Calculations on YSc2In2N5 (space group Cm) with PBE yield a shortest N nearest-neighbour distance of 2.249 Å and a longest N–neighbour distance in the first coordination sphere of 2.464 Å. With PBEsol, we obtain for Zn2BiNbN4 (space group Pm, no. 6) (+1.5% biaxial strain in the (010) plane) (remark: doubtful) a shortest N nearest-neighbour distance of 1.812 Å. Calculations on Ge2SiN4 (space group P2_1/m, no. 11) with PBEsol yield a shortest N nearest-neighbour distance of 1.730 Å and a longest N–neighbour distance in the first coordination sphere of 1.856 Å. With r2SCAN, we obtain for Hf3Nb4C3N4 (space group Cm, no. 8) a shortest N nearest-neighbour distance of 2.170 Å and a longest N–neighbour distance in the first coordination sphere of 2.354 Å. With PBEsol, we obtain for SnMgGe2N4 (space group Cm) a shortest N nearest-neighbour distance of 1.814 Å and a longest N–neighbour distance in the first coordination sphere of 2.059 Å. With PBE, we obtain for Ti5Nb2N7 (space group C2/m, no. 12) a shortest N nearest-neighbour distance of 2.101 Å and a longest N–neighbour distance in the first coordination sphere of 2.202 Å. With r2SCAN+rVV10, we obtain for AlB2N3 (space group C2/m) a shortest N nearest-neighbour distance of 1.419 Å and a longest N–neighbour distance in the first coordination sphere of 1.510 Å. Calculations on Li4ScNbN4 (space group P2/m) with PBEsol yield a shortest N nearest-neighbour distance of 1.967 Å and a longest N–neighbour distance in the first coordination sphere of 2.218 Å. With PBE, we obtain for Hf5Nb3N8 (space group P2/m, no. 10) a shortest N nearest-neighbour distance of 2.184 Å and a longest N–neighbour distance in the first coordination sphere of 2.360 Å. With PBEsol, we obtain for Ca2VN3 (space group C2/c, no. 15) a shortest N nearest-neighbour distance of 1.740 Å and a longest N–neighbour distance in the first coordination sphere of 1.859 Å. With r2SCAN, we obtain for WMo3N4 (space group C2/m) a shortest N nearest-neighbour distance of 2.149 Å and a longest N–neighbour distance in the first coordination sphere of 2.224 Å. Calculations on Ge3Si3N8 (space group Pm) with PBEsol yield a shortest N nearest-neighbour distance of 1.731 Å and a longest N–neighbour distance in the first coordination sphere of 1.869 Å. With r2SCAN, we obtain for Hf2WMoN4 (space group C2/m, no. 12) a shortest N nearest-neighbour distance of 2.204 Å and a longest N–neighbour distance in the first coordination sphere of 2.262 Å. With PBEsol, we obtain for GeCN2O (space group P2_1, no. 4) a shortest N nearest-neighbour distance of 1.444 Å and a longest N–neighbour distance in the first coordination sphere of 1.474 Å. With PBEsol, we obtain for Y6ScAlN8 (space group C2/m) a shortest N nearest-neighbour distance of 2.228 Å and a longest N–neighbour distance in the first coordination sphere of 2.418 Å. With PBEsol, we obtain for Ti4CN3 (space group C2/m, no. 12) a shortest N nearest-neighbour distance of 2.109 Å and a longest N–neighbour distance in the first coordination sphere of 2.128 Å. Calculations on In2AlN2As (space group Pm, no. 6) with PBEsol yield a shortest N nearest-neighbour distance of 1.900 Å and a longest N–neighbour distance in the first coordination sphere of 2.419 Å. Calculations on Ti4N4SO (space group Cm, no. 8) with PBE yield a shortest N nearest-neighbour distance of 1.904 Å and a longest N–neighbour distance in the first coordination sphere of 1.936 Å. With PBEsol, we obtain for GeSi2N4 (space group Pm, no. 6) a shortest N nearest-neighbour distance of 1.722 Å and a longest N–neighbour distance in the first coordination sphere of 1.836 Å. Calculations on SiGeN2F2 (space group Cmmm) (at 3 GPa) with PBE+D3(BJ) (remark: doubtful) yield a shortest N nearest-neighbour distance of 1.783 Å. Calculations on CsReN2F2 (space group C2/c) with PBEsol yield a shortest N nearest-neighbour distance of 1.744 Å and a longest N–neighbour distance in the first coordination sphere of 1.744 Å. With PBEsol, we obtain for Sc2In3GaN6 (space group Cm) a shortest N nearest-neighbour distance of 2.137 Å and a longest N–neighbour distance in the first coordination sphere of 2.423 Å. With PBEsol, we obtain for Ga2NP (space group Pm, no. 6) a shortest N nearest-neighbour distance of 1.947 Å and a longest N–neighbour distance in the first coordination sphere of 2.164 Å. Calculations on Ta2W2MoN5 (space group C2) with PBEsol yield a shortest N nearest-neighbour distance of 2.170 Å and a longest N–neighbour distance in the first coordination sphere of 2.220 Å. With PBE, we obtain for YSc3Al2N6 (space group C2) a shortest N nearest-neighbour distance of 2.047 Å and a longest N–neighbour distance in the first coordination sphere of 2.342 Å. With PBEsol, we obtain for In3GaN4 (space group Pm, no. 6) a shortest N nearest-neighbour distance of 1.946 Å and a longest N–neighbour distance in the first coordination sphere of 2.200 Å. Calculations on NaAgLi2H8N4 (space group C2, no. 5) with PBEsol yield a shortest N nearest-neighbour distance of 1.031 Å and a longest N–neighbour distance in the first coordination sphere of 1.039 Å. With PBEsol, we obtain for zinc germanium nitride (space group R3m, no. 160) (at 2.5 GPa) (remark: doubtful) a shortest N nearest-neighbour distance of 1.774 Å. With PBEsol, we obtain for InGa5N6 (space group Cm, no. 8) a shortest N nearest-neighbour distance of 1.917 Å and a longest N–neighbour distance in the first coordination sphere of 2.130 Å. Calculations on ZrNbMo2N4 (space group P2/m, no. 10) with PBEsol yield a shortest N nearest-neighbour distance of 2.150 Å and a longest N–neighbour distance in the first coordination sphere of 2.261 Å. Calculations on SbBiN2O (space group Cc, no. 9) with PBEsol yield a shortest N nearest-neighbour distance of 2.097 Å and a longest N–neighbour distance in the first coordination sphere of 2.382 Å. With PBEsol, we obtain for ScBN2 (space group Cm, no. 8) a shortest N nearest-neighbour distance of 1.416 Å and a longest N–neighbour distance in the first coordination sphere of 2.295 Å.